Relaxed structures from a DFT study of Co on Si's site in SiC (P63mc)

They can include metastable forms and reference structures, such as a clean host or a free molecule. Learned potentials proposed many of the starting structures, and made any amorphous part.

A periodic cell (C48CoSi47, charge -1, net moment 2 μB), relaxed in DD-RSH-CAM with forces of up to 0.14 eV/Å left:
96
Lattice="0 0 10.0772 9.2335 5.3309 0 0 10.6619 0" pbc="T T T"
Si 1.56 2.676 0.016
Si 4.621 2.67 0.002
Si 0.002 5.323 0.002
Si 3.085 5.331 0.002
Si 6.158 5.331 -0.001
Si 1.536 7.994 -0.001
Si 4.612 8 0.001
Si 3.07 10.667 0.003
Si 6.152 10.661 0
Si 7.698 13.32 0.001
C 1.65 2.736 1.842
C 7.565 8.041 1.826
C 9.201 15.87 1.825
C 0.006 5.325 1.889
C 6.149 5.324 1.888
C 3.089 5.354 1.889
C 1.537 7.992 1.888
C 4.599 8.003 1.889
C 3.071 10.668 1.889
C 6.148 10.658 1.889
C 4.638 13.321 1.889
C 7.687 13.303 1.89
Co 0.015 1.782 2.532
Si 3.073 1.801 2.509
Si 1.562 4.432 2.51
Si 4.614 4.439 2.515
Si 3.077 7.112 2.519
Si 6.138 7.1 2.52
Si 1.525 9.781 2.516
Si 4.606 9.775 2.518
Si 7.7 9.771 2.525
Si 6.157 12.432 2.519
Si 9.231 12.433 2.517
Si 7.69 15.088 2.512
C 3.076 1.782 4.413
C 1.543 4.442 4.414
C 4.616 4.442 4.411
C 0 7.106 4.413
C 3.077 7.112 4.412
C 6.154 7.109 4.416
C 1.532 9.778 4.412
C 4.614 9.774 4.414
C 7.694 9.768 4.417
C 6.156 12.436 4.412
C 7.694 15.102 4.411
C 9.232 7.114 4.559
Si 4.613 2.663 5.032
Si 0.005 5.324 5.032
Si 3.076 5.33 5.033
Si 6.159 5.33 5.031
Si 1.538 8.002 5.031
Si 4.618 7.997 5.035
Si 3.072 10.669 5.031
Si 6.157 10.659 5.034
Si 7.695 13.328 5.033
Si 1.522 2.659 5.052
Si 9.229 5.355 5.051
Si 7.712 7.984 5.057
C 1.558 2.676 6.947
C 0.001 5.328 6.924
C 3.083 5.335 6.921
C 6.157 5.33 6.922
C 1.54 7.992 6.92
C 4.613 7.999 6.924
C 7.678 8.006 6.949
C 0.001 10.643 6.945
C 3.076 10.663 6.923
C 6.153 10.663 6.924
C 4.623 13.328 6.921
C 7.694 13.321 6.921
Si 1.538 0.894 7.564
Si 0.006 3.55 7.563
Si 3.09 3.56 7.56
Si 1.542 6.216 7.555
Si 4.62 6.222 7.554
Si 7.697 6.219 7.556
Si 0.001 8.874 7.556
Si 3.075 8.887 7.555
Si 6.148 8.889 7.559
Si 7.696 11.546 7.555
Si 4.615 11.553 7.555
Si 6.16 14.215 7.554
C 3.1 3.565 9.437
C 7.693 6.214 9.445
C 0.001 8.865 9.436
C 6.142 8.893 9.443
C 1.538 0.89 9.455
C 0.005 3.552 9.455
C 1.543 6.216 9.452
C 4.622 6.225 9.45
C 3.074 8.887 9.451
C 7.695 11.544 9.451
C 4.616 11.553 9.452
C 6.164 14.215 9.45
Si 7.689 7.993 10.057
Si 9.229 15.979 10.067

A periodic cell (C48CoSi47, charge -2, net moment 3 μB), relaxed in DD-RSH-CAM:
96
Lattice="0 0 10.0772 9.2335 5.3309 0 0 10.6619 0" pbc="T T T"
Si 1.554 2.675 0.02
Si 4.619 2.672 0.005
Si 0.001 5.32 0.006
Si 3.085 5.329 0.005
Si 6.164 5.335 0.005
Si 1.534 7.991 0.005
Si 4.614 8.004 0.005
Si 7.68 8.005 0.018
Si 0 10.644 0.019
Si 3.068 10.668 0.005
Si 6.148 10.66 0.005
Si 7.701 13.321 0.005
C 1.666 2.739 1.839
C 7.565 8.07 1.837
C 0 10.513 1.837
C 6.157 5.332 1.889
C 3.094 5.351 1.89
C 1.547 7.969 1.89
C 4.589 8.001 1.891
C 3.073 10.663 1.889
C 6.135 10.681 1.89
C 9.232 10.657 1.89
C 4.643 13.33 1.89
C 7.685 13.301 1.891
Si 3.072 1.799 2.503
Si 1.555 4.426 2.503
Si 4.621 4.444 2.511
Si 3.075 7.107 2.514
Si 6.159 7.129 2.501
Co 9.232 7.107 2.522
Si 1.515 9.764 2.502
Si 4.606 9.776 2.512
Si 7.674 9.758 2.502
Si 6.154 12.437 2.514
Si 9.231 12.429 2.511
Si 7.715 15.096 2.502
C 3.079 1.78 4.413
C 1.542 4.441 4.412
C 4.616 4.441 4.411
C -0.001 7.107 4.412
C 3.077 7.109 4.412
C 6.153 7.11 4.41
C 1.535 9.771 4.411
C 4.615 9.773 4.412
C 7.691 9.771 4.411
C 6.156 12.437 4.412
C 7.696 15.1 4.41
C 9.232 7.107 4.578
Si 1.52 2.654 5.049
Si 0 5.323 5.025
Si 3.075 5.33 5.03
Si 6.162 5.334 5.025
Si 9.232 5.352 5.048
Si 1.539 8 5.03
Si 4.62 7.994 5.031
Si 7.712 7.985 5.048
Si 3.071 10.665 5.025
Si 6.159 10.659 5.03
Si 4.615 13.324 5.03
Si 7.694 13.33 5.031
C 1.558 2.676 6.949
C 0.001 5.328 6.921
C 3.082 5.334 6.92
C 6.157 5.331 6.921
C 1.54 7.99 6.92
C 4.611 7.998 6.921
C 7.677 8.007 6.949
C 0 10.641 6.949
C 3.076 10.663 6.921
C 6.151 10.665 6.921
C 4.622 13.328 6.921
C 7.693 13.321 6.921
Si 1.535 0.891 7.566
Si 0.001 3.548 7.566
Si 3.089 3.56 7.563
Si 1.541 6.215 7.556
Si 4.621 6.222 7.556
Si 7.7 6.222 7.565
Si 0.001 8.874 7.561
Si 3.074 8.887 7.556
Si 6.147 8.89 7.561
Si 7.695 11.545 7.556
Si 4.614 11.553 7.557
Si 6.161 14.217 7.556
C 3.1 3.566 9.437
C 0.001 8.862 9.436
C 6.136 8.897 9.436
C 1.539 0.89 9.454
C 0.002 3.554 9.455
C 1.544 6.215 9.451
C 4.621 6.226 9.451
C 7.696 6.22 9.454
C 3.072 8.886 9.451
C 7.693 11.544 9.451
C 4.615 11.556 9.451
C 6.164 14.215 9.451

A periodic cell (C48CoSi47, charge -3, net moment 2 μB), relaxed in DD-RSH-CAM:
96
Lattice="0 0 10.0772 9.2335 5.3309 0 0 10.6619 0" pbc="T T T"
Si 1.559 2.676 0.021
Si 4.627 2.676 0.002
Si 0.003 5.319 0.003
Si 3.092 5.334 0.002
Si 6.17 5.339 0.004
Si 1.539 7.987 0.002
Si 4.614 8.007 0.003
Si 7.681 8.007 0.022
Si 0.003 10.644 0.022
Si 3.07 10.67 0.003
Si 6.148 10.666 0.003
Si 7.702 13.32 0.003
C 1.664 2.737 1.84
C 7.568 8.069 1.84
C 0 10.515 1.84
C 3.096 5.35 1.89
C 6.165 5.336 1.89
C 1.546 7.966 1.891
C 4.589 8.005 1.891
C 9.232 10.649 1.889
C 3.067 10.667 1.889
C 6.133 10.682 1.891
C 4.643 13.334 1.89
C 7.688 13.3 1.891
Si 3.072 1.803 2.506
Si 1.558 4.424 2.506
Si 4.626 4.448 2.515
Si 3.076 7.107 2.515
Si 6.158 7.134 2.506
Co 9.232 7.107 2.526
Si 1.512 9.761 2.506
Si 4.601 9.78 2.515
Si 7.67 9.756 2.506
Si 6.154 12.438 2.515
Si 9.231 12.422 2.515
Si 7.718 15.093 2.507
C 3.074 1.78 4.413
C 1.54 4.437 4.413
C 4.617 4.443 4.412
C 3.075 7.107 4.411
C 6.153 7.111 4.413
C 1.531 9.769 4.412
C 4.609 9.775 4.412
C 7.687 9.768 4.412
C 6.154 12.437 4.411
C 9.231 12.432 4.412
C 7.696 15.101 4.413
C 9.23 7.106 4.575
Si 4.612 2.663 5.033
Si 3.074 5.328 5.033
Si 6.163 5.335 5.029
Si 1.536 7.998 5.033
Si 4.618 7.995 5.033
Si 9.231 10.65 5.029
Si 3.066 10.666 5.029
Si 6.156 10.659 5.033
Si 7.695 13.329 5.033
Si 1.516 2.651 5.054
Si 9.232 5.354 5.055
Si 7.713 7.984 5.054
C 4.62 2.667 6.92
C 3.081 5.333 6.92
C 6.158 5.332 6.921
C 1.536 7.986 6.92
C 4.607 7.999 6.92
C 3.069 10.662 6.921
C 6.145 10.665 6.92
C 9.23 10.653 6.921
C 7.692 13.318 6.92
C 1.555 2.674 6.95
C 7.672 8.006 6.951
C 9.231 15.968 6.95
Si 1.54 6.211 7.548
Si 4.623 6.223 7.548
Si 3.072 8.886 7.548
Si 7.694 11.544 7.548
Si 4.611 11.554 7.548
Si 6.162 14.218 7.548
Si 1.533 0.891 7.564
Si 0 3.546 7.564
Si 3.089 3.56 7.556
Si 7.701 6.223 7.565
Si 0.001 8.871 7.556
Si 6.144 8.892 7.556
C 3.104 3.569 9.434
C 1.547 6.212 9.447
C 4.629 6.23 9.447
C 0.006 8.862 9.434
C 3.074 8.889 9.447
C 6.139 8.901 9.434
C 7.697 11.544 9.447
C 4.615 11.56 9.447
C 6.171 14.221 9.447
C 1.54 0.893 9.457
C 0.005 3.552 9.457
C 7.703 6.224 9.457

A periodic cell (C48CoSi47, charge -1, net moment 4 μB), relaxed in DD-RSH-CAM with forces of up to 0.10 eV/Å left:
96
Lattice="0 0 10.0772 9.2335 5.3309 0 0 10.6619 0" pbc="T T T"
Si 1.556 2.675 -0.001
Si 4.619 2.67 0.001
Si 0.001 5.325 0.002
Si 3.083 5.331 0.001
Si 6.162 5.334 0.005
Si 1.537 7.993 0.002
Si 4.614 8.002 0.002
Si 7.687 8.008 0.007
Si 0.007 10.649 0.006
Si 3.073 10.665 0.002
Si 6.151 10.662 0.002
Si 7.698 13.322 0.002
C 1.625 2.715 1.841
C 3.092 5.342 1.889
C 6.165 5.337 1.893
C 1.546 7.975 1.888
C 4.598 7.999 1.889
C 7.607 8.058 1.857
C 0.01 10.556 1.857
C 3.077 10.658 1.889
C 6.141 10.679 1.888
C 9.23 10.662 1.889
C 4.634 13.334 1.889
C 7.687 13.311 1.889
Si 3.078 1.786 2.504
Si 1.547 4.437 2.505
Si 4.622 4.446 2.516
Si 3.075 7.106 2.516
Si 6.154 7.125 2.515
Co 9.23 7.106 2.516
Si 1.531 9.757 2.508
Si 4.612 9.775 2.514
Si 7.677 9.775 2.509
Si 6.152 12.438 2.517
Si 9.232 12.435 2.514
Si 7.708 15.095 2.515
C 3.073 1.779 4.408
C 1.538 4.438 4.409
C 4.617 4.442 4.413
C 3.075 7.106 4.412
C 6.154 7.109 4.417
C 1.537 9.767 4.41
C 4.613 9.771 4.412
C 7.689 9.774 4.411
C 6.152 12.436 4.412
C 9.23 12.437 4.412
C 7.694 15.101 4.416
C 9.222 7.101 4.521
Si -0.001 0.005 5.048
Si 1.526 2.657 5.045
Si 4.614 2.664 5.032
Si 3.075 5.329 5.032
Si 6.159 5.332 5.035
Si 1.537 7.995 5.034
Si 4.616 7.993 5.034
Si 7.699 7.993 5.049
Si 3.072 10.662 5.029
Si 6.154 10.659 5.034
Si 9.232 10.656 5.029
Si 7.691 13.327 5.034
C 1.55 2.671 6.941
C 0.001 5.328 6.921
C 3.08 5.333 6.921
C 6.159 5.332 6.928
C 1.539 7.991 6.923
C 4.611 7.997 6.923
C 7.682 8.002 6.942
C 3.076 10.663 6.921
C 6.151 10.664 6.923
C 4.619 13.327 6.921
C 7.692 13.321 6.923
C 9.232 15.977 6.941
Si 1.536 0.888 7.561
Si -0.001 3.551 7.561
Si 3.087 3.559 7.558
Si 1.54 6.216 7.557
Si 4.619 6.221 7.557
Si 7.7 6.222 7.568
Si -0.001 8.875 7.559
Si 3.074 8.886 7.556
Si 6.149 8.888 7.559
Si 7.694 11.545 7.556
Si 4.614 11.552 7.557
Si 6.158 14.215 7.557
C 3.096 3.564 9.438
C 0.001 8.869 9.442
C 6.143 8.893 9.442
C 1.542 0.892 9.451
C 0.005 3.554 9.452
C 1.542 6.216 9.452
C 4.622 6.224 9.453
C 7.7 6.222 9.463
C 3.075 8.886 9.451
C 7.694 11.546 9.451
C 4.616 11.554 9.451
C 6.162 14.217 9.453

A periodic cell (C48CoSi47, charge +1), relaxed in HSE06 with forces of up to 0.14 eV/Å left:
96
Lattice="0 0 10.0772 9.2335 5.3309 0 0 10.6619 0" pbc="T T T"
Si 4.61 2.664 0.003
Si 3.069 5.333 0.003
Si 6.148 5.331 0.001
Si 1.539 8.005 0.002
Si 4.616 7.996 0.002
Si 3.08 10.663 -0.001
Si 6.159 10.666 0.001
Si 9.231 10.671 0
Si 7.689 13.335 0.003
C 1.519 2.659 1.894
C 4.6 2.663 1.893
C 3.064 5.326 1.893
C 6.142 5.329 1.894
C 9.231 5.342 1.892
C 1.535 8.011 1.891
C 4.62 7.997 1.892
C 7.695 7.999 1.891
C 3.085 10.659 1.891
C 6.16 10.66 1.891
C 9.231 10.677 1.891
C 7.693 13.338 1.893
Si 4.602 4.439 2.528
Si 1.517 4.464 2.54
Si 7.666 4.45 2.54
Si 3.075 7.111 2.529
Si 6.143 7.088 2.539
Co 9.224 7.109 2.506
Si 1.562 9.781 2.539
Si 4.624 9.77 2.526
Si 7.708 9.798 2.539
Si 3.081 12.416 2.54
Si 6.153 12.443 2.529
Si 9.229 12.455 2.527
C 4.611 4.444 4.42
C 7.684 4.441 4.422
C 1.536 4.454 4.421
C 3.075 7.111 4.419
C 6.144 7.108 4.421
C 9.229 7.111 4.396
C 1.542 9.771 4.421
C 4.616 9.776 4.419
C 7.691 9.786 4.421
C 3.082 12.438 4.421
C 6.152 12.443 4.419
C 9.23 12.445 4.419
Si 1.555 2.68 5.026
Si 4.619 2.67 5.048
Si 3.078 5.338 5.048
Si 1.538 7.995 5.047
Si 4.609 8.001 5.047
Si 7.672 8.012 5.026
Si 3.081 10.662 5.05
Si 6.15 10.669 5.047
Si 9.231 10.672 5.05
Si 7.69 13.326 5.047
Si 9.231 15.974 5.026
Si 6.147 5.331 5.05
C 1.532 2.666 6.917
C 4.614 2.667 6.934
C 3.075 5.334 6.934
C 6.149 5.332 6.933
C 9.231 5.34 6.917
C 1.537 8.001 6.934
C 4.614 7.999 6.934
C 7.697 7.998 6.917
C 3.079 10.663 6.932
C 6.154 10.666 6.933
C 9.231 10.67 6.932
C 7.691 13.332 6.934
Si 1.541 0.89 7.547
Si 7.689 6.221 7.547
Si 9.232 8.893 7.547
Si 3.075 3.557 7.557
Si 6.152 3.556 7.565
Si 1.538 6.225 7.565
Si 4.613 6.222 7.565
Si 3.078 8.887 7.564
Si 6.154 8.889 7.556
Si 4.617 11.553 7.565
Si 7.693 11.556 7.565
Si 9.232 14.22 7.556
C 1.54 0.89 9.444
C 7.689 6.222 9.445
C 9.232 8.893 9.444
C 3.069 3.554 9.462
C 6.15 3.557 9.461
C 1.536 6.227 9.46
C 4.612 6.22 9.46
C 3.08 8.889 9.459
C 6.159 8.885 9.46
C 4.617 11.551 9.459
C 7.695 11.558 9.459
C 9.231 14.227 9.46
Si 1.52 2.66 10.053
Si 9.231 5.35 10.052
Si 7.705 7.993 10.052

A periodic cell (C48CoSi47, charge +1), relaxed in DD-RSH-CAM:
96
Lattice="0 0 10.0772 9.2335 5.3309 0 0 10.6619 0" pbc="T T T"
Si 4.61 2.666 0.001
Si 3.068 5.337 0.001
Si 6.148 5.332 0
Si 1.54 8.005 -0.001
Si 4.616 7.996 0.001
Si 6.157 10.666 0
Si 7.688 13.336 0.001
C 0 0.02 1.897
C 1.508 2.654 1.902
C 4.601 2.666 1.891
C 3.066 5.325 1.89
C 6.148 5.329 1.893
C 1.533 8.008 1.889
C 4.62 7.998 1.891
C 7.703 7.994 1.899
C 3.083 10.662 1.889
C 6.156 10.659 1.89
C 9.229 10.674 1.89
C 7.693 13.336 1.891
Si 4.606 4.442 2.529
Si 7.67 4.448 2.54
Si 1.518 4.465 2.54
Si 3.075 7.111 2.531
Si 6.142 7.088 2.54
Co 9.223 7.108 2.508
Si 1.564 9.779 2.539
Si 4.62 9.77 2.528
Si 7.705 9.799 2.54
Si 3.081 12.419 2.539
Si 6.152 12.442 2.532
Si 9.229 12.451 2.528
C 3.08 1.778 4.421
C 4.612 4.446 4.421
C 7.687 4.441 4.422
C 1.534 4.452 4.421
C 3.074 7.111 4.422
C 6.148 7.107 4.423
C 9.23 7.11 4.384
C 1.544 9.773 4.421
C 4.615 9.776 4.421
C 7.69 9.782 4.422
C 6.151 12.443 4.422
C 9.229 12.443 4.42
Si 1.554 2.679 5.028
Si 4.617 2.672 5.047
Si 3.077 5.336 5.045
Si 1.536 7.996 5.045
Si 4.611 8 5.045
Si 7.675 8.009 5.029
Si -0.001 10.643 5.027
Si 3.081 10.664 5.049
Si 6.15 10.669 5.046
Si 9.229 10.671 5.05
Si 7.691 13.327 5.048
Si 6.149 5.33 5.051
C -0.001 0.011 6.918
C 1.529 2.666 6.919
C 4.613 2.669 6.934
C 3.072 5.336 6.932
C 6.15 5.334 6.933
C 1.539 8.001 6.932
C 4.615 7.998 6.933
C 7.698 7.995 6.92
C 3.079 10.665 6.932
C 6.154 10.665 6.933
C 9.229 10.667 6.932
C 7.691 13.332 6.934
Si 1.542 0.89 7.549
Si 3.074 3.559 7.555
Si 6.152 3.558 7.562
Si 1.534 6.225 7.562
Si 4.612 6.222 7.563
Si 7.69 6.219 7.55
Si -0.001 8.89 7.552
Si 3.079 8.889 7.562
Si 6.155 8.888 7.555
Si 9.231 8.892 7.552
Si 4.618 11.554 7.563
Si 7.693 11.556 7.562
C 1.542 0.891 9.447
C 7.693 6.221 9.449
C 3.068 3.556 9.46
C 6.149 3.559 9.458
C 1.533 6.227 9.457
C 4.613 6.221 9.458
C 3.081 8.889 9.456
C 6.161 8.884 9.46
C 9.232 8.891 9.45
C 4.617 11.553 9.458
C 7.693 11.558 9.457
C 9.231 14.226 9.458
Si 0.001 0.018 10.054
Si 1.522 2.66 10.059
Si 7.705 7.991 10.056
Si 3.082 10.662 10.076
Si 9.229 10.672 10.075

A periodic cell (C48CoSi47, charge +1), relaxed in DD-RSH-CAM with forces of up to 0.12 eV/Å left:
96
Lattice="0 0 10.0772 9.2335 5.3309 0 0 10.6619 0" pbc="T T T"
Si 4.616 2.665 0.002
Si -0.001 5.34 0.001
Si 3.075 5.334 0.002
Si 6.149 5.331 0.001
Si 1.537 8 0.001
Si 4.612 8 0.001
Si 3.077 10.663 -0.001
Si 6.155 10.67 0
Si 7.689 13.329 0.003
C 1.643 2.729 1.843
C 7.578 8.067 1.842
C 9.229 15.868 1.843
C 4.615 2.666 1.891
C 0 5.342 1.893
C 3.078 5.337 1.891
C 6.145 5.332 1.894
C 1.538 7.994 1.89
C 4.6 8.002 1.89
C 3.08 10.66 1.891
C 6.148 10.671 1.89
C 7.687 13.32 1.892
Si 4.608 4.44 2.529
Si 7.667 4.431 2.533
Si 1.535 4.472 2.535
Si 3.075 7.112 2.529
Si 6.127 7.101 2.533
Co 9.225 7.11 2.511
Si 1.56 9.765 2.535
Si 4.619 9.772 2.526
Si 7.694 9.806 2.534
Si 3.097 12.423 2.535
Si 6.153 12.441 2.529
Si 9.228 12.45 2.527
C 4.611 4.443 4.42
C 7.686 4.442 4.42
C 1.539 4.451 4.42
C 3.075 7.111 4.418
C 6.146 7.112 4.42
C 1.538 9.772 4.421
C 4.615 9.775 4.418
C 7.691 9.785 4.42
C 3.079 12.438 4.42
C 6.153 12.442 4.418
C 9.231 12.446 4.419
C 9.228 7.112 4.546
Si 1.561 2.682 5.047
Si 4.618 2.668 5.045
Si 0 5.341 5.047
Si 3.08 5.338 5.048
Si 6.147 5.334 5.047
Si 1.54 7.995 5.047
Si 4.608 8.001 5.047
Si 7.666 8.017 5.047
Si 3.079 10.66 5.048
Si 6.15 10.668 5.045
Si 7.691 13.326 5.045
Si 9.23 15.968 5.048
C 1.539 2.671 6.936
C 4.617 2.668 6.931
C -0.001 5.337 6.93
C 3.079 5.333 6.933
C 6.152 5.333 6.93
C 9.229 5.332 6.936
C 1.535 7.998 6.933
C 4.612 8 6.933
C 7.689 8.005 6.936
C 3.074 10.665 6.931
C 6.152 10.668 6.931
C 7.692 13.329 6.931
Si 1.539 0.89 7.555
Si 3.085 3.56 7.558
Si 6.155 3.556 7.562
Si 1.541 6.222 7.561
Si 4.616 6.225 7.562
Si 7.687 6.223 7.555
Si 3.074 8.888 7.561
Si 6.145 8.894 7.556
Si 9.232 8.895 7.555
Si 4.613 11.553 7.561
Si 7.693 11.553 7.561
Si 9.231 14.212 7.557
C 6.145 8.895 9.449
C 1.538 0.89 9.451
C 3.085 3.56 9.452
C 6.154 3.556 9.457
C 1.54 6.223 9.457
C 4.614 6.224 9.458
C 7.688 6.224 9.452
C 3.074 8.888 9.457
C 9.232 8.894 9.451
C 4.615 11.553 9.456
C 7.694 11.554 9.456
C 9.23 14.211 9.45
Si 1.535 2.668 10.042
Si 9.228 5.333 10.044
Si 7.69 8.004 10.043
